DFT results

compound  case  functional  ground-state q_Bader(Co) [e]  Bader charge on core-ionised Co, counting the hole's positive charge [e]  Co local magnetic moment (spin part, ground state) [μB]  spin magnetic moment localised on the cobalt site with the core-level vacancy present [μB]  max–min spread in initial-state Co 2p3/2 chemical shifts among like atoms [eV]
bare (0001)-oriented cobalt surface  surface Co atom (bonded to 9 Co, and to 2 C of the adsorbate; 0.2 Å above the adsorbate-free surface's top heavy atom; one of 2 alike) beside intact adsorbed benzotriazole, surface concentration Γ = 1.19 nm⁻²  r2SCAN on r2SCAN+rVV10 geometries  0.09  0.00  1.61  0.38  0.09